Calculated properties

1. In2Ga2AsP3 in Pm: PET-OMat-S (machine-learned potential) energy of mixing from InGaP2 and InGaAs2 in the Pmc21 structure 0.959 meV/atom